DFT results

Q: What does HSE06 give for hexagonal Ti2Nb2GaC3 (P63/mmc)?
A: The N(E) within ~0.4 eV of EF is 0.363 states/eV per atom.

Q: What does LDA give for Hf4S5SeTe2 (Pm)?
A: The N(E) within ~0.4 eV of EF is 0.168 states/eV per atom.

Q: What does PBEsol give for tetragonal LaAu2Zn2 (I4/mmm)?
A: The N(E) within ~0.4 eV of EF is 0.549 states/eV per atom.

Q: What does PBEsol give for the point defect v_Nb^× (site 2 of 5) in tetragonal Nb14WMn (P4/mmm) (calculated in a cell of 32 atoms)?
A: The N(E) within ~0.4 eV of EF is 1.152 states/eV per atom.

Q: What does r2SCAN-L give for Cu substituting for Ni (site 1 of 2) in Ni2Si (Pnma) (1 in 16)?
A: The N(E) within ~0.4 eV of EF is 0.415 states/eV per atom.

Task: estimate the HISS result for the point defect v_C^× in monoclinic Sc4GeCBi (P21/m) (calculated in a cell of 28 atoms).
Answer: N(E) within ~0.4 eV of EF 0.556 states/eV per atom

Q: What does HSE03 give for orthorhombic LaNi2SbC (Cmcm)?
A: The N(E) within ~0.4 eV of EF is 0.561 states/eV per atom.

Q: What does LDA give for rhombohedral NaTmS2 (R-3m)?
A: The N(E) within ~0.4 eV of EF is 2.283 states/eV per atom, the spin polarization near EF is -88.48 % and the largest single-site spin moment (m_max) is 1.629 μ_B.

Task: estimate the PBEsol result for Mo substituting for Fe (site 2 of 4) in Fe5Co3B8 (Cm) (1 in 10).
Answer: N(E) within ~0.4 eV of EF 0.756 states/eV per atom, spin polarization near EF -40.91 %, cell spin magnetic moment 10.13 μ_B and largest single-site spin moment (m_max) 1.356 μ_B

Q: What does N12 give for orthorhombic Hf4Fe4Ir2Rh2AlIn3 (Fmm2)?
A: The N(E) within ~0.4 eV of EF is 0.365 states/eV per atom and the alloy formation enthalpy from the P-4m2 parent compounds Hf2Fe2IrRhAl2 and Hf2Fe2IrRhIn2 is 4.582 meV/atom.

Task: estimate the PBEsol result for GdMn2Si2 (I4/mmm).
Answer: N(E) within ~0.4 eV of EF 0.651 states/eV per atom, spin polarization near EF -7.84 % and largest single-site spin moment (m_max) 6.766 μ_B

Task: estimate the r²SCAN result for the point defect Sc_Ta in cubic TaRhCo4 (F-43m) (1 of 4 replaced).
Answer: N(E) within ~0.4 eV of EF 1.006 states/eV per atom, spin polarization near EF -57.52 %, cell spin magnetic moment 28.62 μ_B and largest single-site spin moment (m_max) 1.884 μ_B

Q: What does vdW-DF2 give for trigonal Sr3Mn2NiO9 (P-3m1)?
A: The N(E) within ~0.4 eV of EF is 0.631 states/eV per atom, the spin polarization near EF is 63.23 % and the largest single-site spin moment (m_max) is 2.446 μ_B.

Q: What does HSE06 give for trigonal Co2Al3 (P-3m1)?
A: The N(E) within ~0.4 eV of EF is 0.512 states/eV per atom.

Q: What does EV93 give for trigonal Pt2NiCu9 (P-3m1)?
A: The N(E) within ~0.4 eV of EF is 0.584 states/eV per atom.

Task: estimate the r²SCAN result for tetragonal VRu4Si3 (P4/mmm).
Answer: N(E) within ~0.4 eV of EF 0.364 states/eV per atom, spin polarization near EF 73.44 % and largest single-site spin moment (m_max) 1.147 μ_B